Calculated properties

ordered ZnS₀.₅Te₀.₅ (space group R3m, rhombohedral)
functional: revPBE
theoretical energy gap: 0.47 eV
experimental value: ZnS0.5Te0.5 (alloy): band gap 2.36 eV

CdI2-type hafnium disulphide, sheet, 5-layer slab
functional: PBE+D3(BJ)
mean nearest-neighbour (NN) spacing: 2.542 Å
distance between the outermost atomic planes: 25.92 Å
mean interlayer spacing ⟨d⟩: 5.750 Å

Sn₃HfO₈ (space group I-42m, tetragonal)
functional: PBE
ΔHf: -1.95 eV per atom

BiLiBr₄ (space group C2/m, monoclinic), sheet, layer count 1
functional: HSE06@PBE
theoretical lowest direct bandgap: 3.584 eV

Ni₂PdPtSi₂(11-20) surface (space group P3m1, trigonal), 7.7 Å thick film
functional: r2SCAN
remark: doubtful: it includes the strain energy of another functional's geometry
surface energy: 1.51 J/m^2

wurtzite aluminium phosphide
functional: SevenNet-l3i5+D3(BJ) (machine-learned potential)
ΔHf: -0.59 eV per atom
experimental value: AlP (zincblende, F-43m): formation enthalpy -0.8519 eV/atom (298.15 K)

GaScY₂N₄ (space group R3m, rhombohedral), tin-for-gallium substitution (Sn_Ga), 1/4 substitution
functional: PBEsol
substitutional energy: 0.47 eV

ZnMgSSe(11-20) surface (space group P3m1, trigonal), 4.1 Å thick film
functional: SCAN
remark: doubtful: it includes the strain energy of another functional's geometry
surface energy: 0.45 J/m^2

barium disulfide(0 0 1) surface (space group Cmcm, orthorhombic), 12.0 Å thick film
functional: PBEsol
mean nearest-neighbour (NN) spacing: 2.452 Å
slab thickness d between the centres of the outermost atoms: 9.010 Å
separation of the closest pair of atoms: 2.126 Å

SnSO4, sheet
functional: SCAN
ionization energy: 8.34 eV

Al₂CdPt(10-10) surface (space group P-3m1, trigonal), 3.6 Å thick film
functional: PBE
electronic DOS in a window of about ±0.2 eV centered on the Fermi energy: 0.595 states/eV per atom

hP12-tungsten diboride, neutral boron vacancy (V_B) (site 1 of 3), 48-site supercell
functional: r2SCAN
electronic DOS in a window of about ±0.4 eV centered on the Fermi energy: 0.285 states/eV per atom